First-principles data

GGA-PBEsol run on BaSrNb4O12 [P2/m], -1.2% biaxial strain in the (100) plane finished: electron effective mass = 0.89 m_0
HSE run on silicon disulfide [I-42d], at a pressure of 6 GPa finished: electron effective mass = 0.39 m_0
PET-MAD-S 1.6 (machine-learned potential) run on CdZn4S3Se2 [R3m] finished: atomic volume = 18.0 Å^3/atom
HSE run on theta-tantalum nitride [P-6m2], under biaxial strain of -2.4% in the (10-10) plane finished: calculated band-gap energy = 0.00 eV [expt.: unstrained TaN (ε, hexagonal, P-62m): band gap 0 eV (a metal, no gap)]